Computed values

Lu2AuAlSe5 [P3m1], at 0.5 GPa by rev-vdW-DF2 => a 3.953 Å, lattice constant c 15.61 Å, ρ$_{calc}$ 7.614 g/cm^3, average nearest-neighbor distance 2.683 Å, min. Se–1NN distance 2.607 Å, maximum distance from Se to its first-shell neighbors 2.976 Å
Ga2InN3 [P63mc] by DFT-PBE => atomic volume 13 Å³ per atom
Mn$_{2}$AuPd [Pmmm, No. 47] by DFT-r2SCAN => magnetic moment 0.0 μ_B/atom
Ti4Al2CN [P-3m1], +2.25% biaxial strain in the (0001) plane by DFT-PBEsol => atomic volume 14 Å³ per atom
KYAl2Sb2 [Pmm2], at 3 GPa by DFT-PBE => atomic volume 27 Å³ per atom
HfMoN2 [P-6m2], at 9 GPa by DFT-PBEsol (remark: without LO-TO splitting) => highest-frequency Γ mode without LO–TO splitting 585 cm-1
Sc2Ge2Te5 [P-3m1], at 4 GPa by rev-vdW-DF2 (remark: doubtful) => conduction-band effective mass 0.44 m₀
KLaNBr [R3m, No. 160], -0.8% biaxial strain in the (11-20) plane by DFT-HSE06 => theoretical direct gap E$_{g}$,dir 3.595 eV
Ta$_{2}$WMo$_{2}$C$_{5}$ [P3m1, No. 156], +3% biaxial strain in the (0001) plane, other dimensions held by DFT-PBE => electronic DOS in a window of about ±0.2 eV centered on the Fermi energy 0.432 states/eV per atom
willemite-II Si$_{3}$N$_{4}$, -0.5% biaxial strain in the (001) plane by GFN1-xTB (tight binding) => strain energy per atom 0.486 meV atom⁻¹, ⟨σ$_{∥}$⟩ (tension positive) -1.496 GPa
L12 FePd$_{3}$, +2.4% biaxial strain in the (110) plane by DFT-r2SCAN => magnetic moment 1.1 μ_B/atom [observed: unstrained FePd3 (Cu3Au type (L1_2), Pm-3m): saturation moment per atom = 0.975 μB]
Sn$_{3}$SSe$_{2}$ [Immm, No. 71] by DFT-PBEsol (remark: without LO-TO splitting) => highest-frequency Γ mode without LO–TO splitting 181 cm-1